First-principles data

WTe₂ (R3m), free-standing 2D crystal, 2 layers by PBE0@PBE → calculated smallest direct gap 2.114 eV
ordered Ga₀.₅In₁.₅O₃ (R3), V_In× (site 1 of 3), 40-atom cell, from the pure elements by SevenNet-0 (machine-learned potential) → formation energy 7.7 eV